r²SCAN predicts that the (010) surface plane of TlAgS₂ (space group P2/c) has a surface energy per unit area of 0.19 J/m2.